Computed values

Task: estimate the DFT (r2SCAN) result for amorphous Fe60Co27Ta7B6 (remark: a learned potential made the glass).
Answer: material density 8.86 g/cm³